Simulation summary

[r2SCAN+rVV10] tetragonal (P42/nmc) ZrO2 with Y on 6.25% of the cation sites and compensating vacancies on 1.56% of the O sites, stress-free, one quasi-random Zr30Y2O63 cell: mean net Bader charge of Y = 2.26 e, mean net Bader charge of Zr = 2.69 e, mean net Bader charge of O = -1.35 e
[r2SCAN+rVV10] one Ni atom on suspended single-layer 1H-WS2 containing one W vacancy (remark: this method missed its lab check): binding strength at the deepest site, measured from the isolated atom (positive if bound) = 7.25 eV, E_TS − E_free atom for penetration through the sheet = -7.15 eV, most favorable site energy measured from bulk nickel = -2.40 eV, E_TS for penetration vs. bulk Ni = -2.31 eV, energy at the global minimum site vs. adatom on the pristine sheet = -4.25 eV, energy of the penetration transition state referenced to the adatom on the pristine sheet = -4.16 eV
[PBEsol] Al substituting for Sc at the metastable form of the coincidence interface of Al3Sc(111) with N-terminated wurtzite AlN(000-1), one antisite in an interface area of 1.16 nm², surface-cell ratio 4:13, relative rotation 13.9°, mismatch accommodated in AlN (3.2%, 3.2%) (remark: not checked against measurements; an idealized interface, with no sites tried inside the AlN; the clean interface may be only metastable): E_seg at the most stable segregation site, relative to a substitutional site in bulk Al3Sc (negative if bound) = -1.99 eV
[r2SCAN] Pd5ZnP (P4/mmm) (remark: not checked against measurements): Pd s-state weight in the summed PDOS at E_F = 12 %, percentage Pd p character of the projected density of states at the Fermi level = 7 %, Pd d contribution to the projected density of states at the Fermi level = 54 %, Zn s-state weight in the summed PDOS at E_F = 7 %, percentage Zn p character of the projected density of states at the Fermi level = 1 %, Zn d contribution to the projected density of states at the Fermi level = 1 %
[r2SCAN on HSE06 geometries] diamond cubic Si (Fd-3m, No. 227), Sc substitutional, charge 0, spin 1/2, about Cs symmetry, nucleus: Si with 4 Si at 2.32 to 2.36 Å, 2.32 Å from the atom with the most spin, mean of 2 alike (remark: sensitive to the k-mesh; rough, as it's sensitive to the k-mesh; the isotropic part lacks core polarization): A_iso(²⁹Si) = 0.10 MHz, axial component b of the ²⁹Si hyperfine tensor (A∥ = a + 2b) = -2.74 MHz
[harmonic transition-state theory on RPBE//rev-vdW-DF2] H-transfer step from adsorbed CH3O to the Mo(111) surface, CH3O* → HCHO* + H*: 200 °C forward rate constant, log10(k/s⁻¹) = 5.3, 300 °C forward rate constant, log10(k/s⁻¹) = 6.5, 400 °C forward rate constant, log10(k/s⁻¹) = 7.3, common logarithm of the rate constant of the back reaction in s⁻¹ per site, at 300 °C and unit coverages = 5.6
[PBE0-D3(BJ)//ωB97X-D3(BJ)] the gas-phase dissociative ionization e⁻ + Ge(iPr)Cl3 → GeCl3⁺ + iPr + 2 e⁻ (remark: not checked against measurements): thermodynamic threshold (T = 0 K) = 11.54 eV
[HSE06] monoclinic ZrO2 (P21/c), Ni on Zr's site, in its lowest form at each charge (remark: the supercell may bias an open shell's anisotropy; not checked against measurements): biaxial strain coefficient of the formation energy ((001) plane, tensile strain positive) in charge state -2, Fermi energy at the valence-band maximum = -55 meV/%, rate of change of formation energy with axial tensile strain, stress applied along [100] only, charge -2, electron chemical potential at the valence band maximum = -75 meV/%
[r2SCAN-D4//ωB97X-D3(BJ)] reaction C2F5Br(g) → CF2BrCF2(g) + F(g), parent molecule: bromopentafluoroethane (remark: not checked against measurements): energy required to break the bond at T = 0 K = 5.09 eV
[r2SCAN] Cu (Fm-3m, No. 225), substitutional-interstitial Al-C pair (Al on the Cu site), 108-atom host supercell (remark: not checked against measurements; may not be converged with the k-mesh): binding energy E_b in the most energetically favorable arrangement identified (positive values indicate attraction) = 0.012 eV
[B2GP-PLYP-D3(BJ)//ωB97X-D3(BJ)] gas-phase dissociative electron attachment e⁻ + MoCl(PMe3) → MoCl⁻ + PMe3 (remark: not checked against measurements; a ground state's spin is unsure): thermodynamic threshold (T = 0 K) = 0.71 eV
[ωB97M-V/SMD//B3LYP-D4] aqueous cleavage of the Si-N bond of SiCl(OH)2-NHSiH3 (a cluster model of nitride with leftover Cl) by acid hydrolysis with H3O⁺, 3 additional explicit water molecules, 1 M etchant, associative mechanism (remark: this method missed its lab check; the change with temperature is unreliable; ωB97M-V's Si-N barriers are far below those from measured etch rates): ΔG‡ at 80 °C (maximum rise in G from the reactants or any prior minimum) = 65.0 kJ/mol, log10 of the per-bond transition state theory rate in s⁻¹ at 80 °C in 1 M etchant = 3.2, ΔG‡ at 160 °C (maximum rise in G from the reactants or any prior minimum) = 80.7 kJ/mol, log10 of the per-bond transition state theory rate in s⁻¹ at 160 °C in 1 M etchant = 3.2
[rev-vdW-DF2] reaction Al(hfac)(CH3)2* → Al(hfac)(CH3)* + CH3* on Al-terminated θ-CuAl2(001), hfac: hexafluoroacetylacetonate (remark: this method puts whole depositions too far uphill): reaction energy with each species adsorbed separately = -0.25 eV
[LAK on r2SCAN geometries] am-InGaZnO4, O atom (bonded to 1 In, 1 Ga and 2 Zn; 2.79 Å from the defect) at an O vacancy (charge 0; the missing O was bonded to 2 In and 2 Ga; nearest metals In at 1.6 Å, Ga at 2.0 Å, Ga at 2.4 Å, In at 2.6 Å and Zn at 2.9 Å) (remark: such values missed their lab check; a learned potential made the glass): C_Q(¹⁷O) = -2.22 MHz
[ωB97M-V//ωB97X-D3(BJ)] gas-phase ion-pair formation e⁻ + GeMe(OH)3 → Ge(OH)3⁻ + CH3⁺ + e⁻ (remark: not checked against measurements): thermodynamic threshold (T = 0 K) = 10.67 eV
[r2SCAN+rVV10] adsorbate-free Ru (0001) facet, surface Ru atom (bonded to 9 Ru, and to N of the adsorbate; 0.1 Å above the adsorbate-free surface's top heavy atom) beside intact adsorbed NF3, coverage 0.99 × 10¹⁴ cm⁻² (remark: at best metastable, as a reacted form is lower): d_min(Ru–Ru) = 2.67 Å, max. Ru-Ru bond distance = 2.73 Å, distance from surface Ru to the bonded N atom of the adsorbate = 2.04 Å
[r2SCAN+rVV10] Ge(100)-(2×1), with one H on each dimer atom, etch step (*Ge)2(*GeH)GeH + HBr(g) → (*Ge)2(*GeH)GeBr + H2(g) (HBr replacing H), 1.28 nm² cell: zero-point energy correction to the barrier relative to the adsorbed reactant = -0.02 eV, ΔE_ZPE of the transition state vs. separated reactants = 0.00 eV, ΔZPE for reactant adsorption = 0.02 eV, zero-point energy correction to the reaction energy from separated reactants to separated products = -0.07 eV
[harmonic transition-state theory on r2SCAN+rVV10//rev-vdW-DF2] dissociation of cyclic CH(SiI2)CHCHCHCH* into (Cp)* + SiI2* on Si-terminated CoSi2(111) (remark: the same calculation in rev-vdW-DF2 missed its lab check on barriers): 200 °C forward rate constant, log10(k/s⁻¹) = 9.5, 300 °C forward rate constant, log10(k/s⁻¹) = 10.3, 400 °C forward rate constant, log10(k/s⁻¹) = 10.8, common logarithm of the rate constant of the back reaction in s⁻¹ per site, at 300 °C and unit coverages = 8.2
[r2SCAN] Ir (Fm-3m), Cu on Ir's site: point-defect relaxation volume from a 216-site supercell calculation = -2.0 Å^3, shortest defect–Ir distance = 2.71 Å, net atomic charge of the Cu defect atom from Bader analysis = 0.40 e
[rev-vdW-DF2] OH-covered Al-terminated γ-TiAl(110), in-plane cell area 1.37 nm² (remark: not checked against measurements): integral formation energy per adsorbate at 0.7 nm⁻², H2O(g)/H2(g) references = -1.27 eV, integral formation energy per adsorbate at 2.2 nm⁻², H2O(g)/H2(g) references = -1.45 eV, integral formation energy per adsorbate at 8.8 nm⁻², H2O(g)/H2(g) references = -1.48 eV, integral formation energy per adsorbate at 11.0 nm⁻², H2O(g)/H2(g) references = -1.48 eV, integral formation energy per adsorbate at 13.1 nm⁻², H2O(g)/H2(g) references = -1.46 eV
[rev-vdW-DF2] Rh(CH3C(O)CHC(CH2)O)(acac)2 adsorbed on Rh(111) precovered with 15.9 Si per nm², 1.57 nm² cell, acac: acetylacetonate: net Bader charge of the adsorbate = -5.32 e, work function change upon adsorption, ΔΦ = -1.15 eV, highest harmonic vibrational frequency of the adsorbate = 3101 1/cm
[PBEsol + Kubo-Greenwood] Mo3Al (Pm-3n, No. 223), randomly distributed Al vacancies, mean over directions with stationary atoms, defect-to-lattice-site ratio 12.0:100, or 48% of the aluminum positions (remark: not checked against measurements): residual electrical resistivity = 89.3 uOhm cm, residual resistivity per unit defect concentration = 7.5 μΩ cm per % of sites
[DD-PBE0 on HSE06 geometries] α-quartz SiO2 (P3221), C on Si's site next to Sn on Si's site, charge +1, spin 1/2, about C1 symmetry, nucleus: Sn with 4 O at 1.88 to 1.99 Å, part of the defect, 3.41 Å from the atom with the most spin (remark: the isotropic part lacks core polarization): isotropic ¹¹⁹Sn hyperfine coupling constant A_iso = -1.54 MHz, anisotropic part (A∥ − a)/2 of the ¹¹⁹Sn hyperfine interaction = -0.69 MHz
[PBEsol] bixbyite In2O3, N atom occupying an O lattice site, +3 charge state with 2 unpaired electrons, N displaced from the lattice site on relaxation: d(N–O) for the nearest O atom among the neighbours of N and of its original site = 1.28 Å, d(N–In) for the nearest In atom among the neighbours of N and of its original site = 2.27 Å, distance r(N–In) to the 2nd nearest of the In atoms adjacent to N or to its site before relaxation = 2.55 Å, interatomic distance from N to its 3rd nearest In among the neighbours of N and of its original site = 2.59 Å, N–In distance (4th nearest In among the neighbors of N and of its original site) = 3.26 Å
[PBE0-D3(BJ)//ωB97X-D3(BJ)] gas-phase ion-pair formation e⁻ + VCl3(OEt) → VCl2(OEt)⁺ + Cl⁻ + e⁻ (remark: not checked against measurements): thermodynamic threshold (T = 0 K) = 7.98 eV
[optB88-vdW//r2SCAN+rVV10] amorphous Si3N4 with surface densities of 4.3 NH2 and 4.3 NH per nm², reaction [CH2O3S]H* + RuO4 → [CH2O3S]ORuO2(OH)* at a full inhibitor layer of methanesulfonic acid (bound by MeSO3H + NH2* → CH3SO3* + NH3; 3.4 per nm²), A = 1.16 nm² per cell (remark: not checked against measurements; an unconfirmed saddle; its edge-sharing tetrahedra may be unusually reactive; one patch of a glass that a learned potential made; the slab has a lower form): transition-state level, with the zero of energy at the separated reactants = 1.10 eV, activation barrier from the adsorbed state = 1.71 eV
[ωB97M-V/SMD//B3LYP-D4] aqueous cleavage of the P-O bond of PO(OH)2-OSi(OH)3 (a cluster model of phosphosilicate glass) by F⁻, 3 additional explicit water molecules, 1 M etchant, associative mechanism (remark: this method missed its lab check): E_el(reactant complex) − E_el(separated reactants) = -111.6 kJ/mol, E_el(TS1) − E_el(separated reactants) for P–F bond formation with H transfer = -10.5 kJ/mol, electronic energy change on forming the intermediate adduct from the isolated reactants = -27.1 kJ/mol, E_elec(TS2, P–O breaking and H transfer) − E_elec(separated reactants) = -5.3 kJ/mol, electronic energy of the post-reaction complex with respect to the separated reactants = -111.7 kJ/mol
[HSE06-D3(BJ)//r2SCAN+rVV10] fluorinated α-Al2O3 (0001) surface with an F coverage of 15.3 nm⁻², reaction Al(NMe2)2* + F* + Ga(NMe2)3(g) → Al(NMe2)3* + GaF(NMe2)2(g) at a top Al atom (originally bonded to 3 O and 3 F), surface area of 1.37 nm² per cell (remark: not checked against measurements; a state may be metastable; the last uptake includes an O atom's return to its site): ΔE_uptake of the ligand = 1.26 eV
[r2SCAN+rVV10] hydroxylated MgO(111), with 13.1 bridging OH per nm², reaction O-H* + InMe3 → O-InMe2* + CH4 (first ligand exchange), in-plane supercell area of 0.91 nm² (remark: charges from the smooth valence density): Bader partial charge q of the In reaction center in the transition state = 1.49 e, Bader partial charge q of the C reaction center in the transition state = -0.37 e
[transition-state theory on r2SCAN+rVV10 (no better than guessing on published processes)] Cu2O(100) representing native copper oxide (bridging OH density 5.6 nm⁻²) versus a-SiO2 (OH density 4.1 nm⁻²), initial uptake of MoCl5 after the inhibitor butylphosphonic acid (100 Pa; a layer with a one-molecule gap in each cell wherever it stays), precursor pressure at the surface 10 Pa (remark: this method missed its lab check on sticking probabilities; first steps on ideal surfaces, not a film's selectivity; one patch of a glass that a learned potential made; the slab has a lower form; this approach missed its lab check on selectivity; uptake on oxidised Cu is rough): lg of the uptake rate on surface-oxidised Cu relative to that on SiO2, at 250 °C = -9.3, lg of the uptake rate on surface-oxidised Cu relative to that on SiO2, at 400 °C = -7.2, lg of the uptake rate on surface-oxidised Cu relative to that on SiO2, at 550 °C = -5.9
[harmonic transition-state theory on optB88-vdW//rev-vdW-DF2] SiHF3* → SiHF2* + F* on C49 TiSi2(021) (Si-terminated, a < c < b setting) (remark: the same calculation in rev-vdW-DF2 missed its lab check on barriers): 200 °C forward rate constant, log10(k/s⁻¹) = 5.7, 300 °C forward rate constant, log10(k/s⁻¹) = 6.7, 400 °C forward rate constant, log10(k/s⁻¹) = 7.4, common logarithm of the rate constant of the back reaction in s⁻¹ per site, at 300 °C and unit coverages = 5.2, log10 of the reactive sticking coefficient at 300 °C = -6.4
[rev-vdW-DF2] AlHF on Al-terminated Al3Ta(110) (remark: this method missed its lab check): formation energy relative to Al(s) and HF(g) = -1.87 eV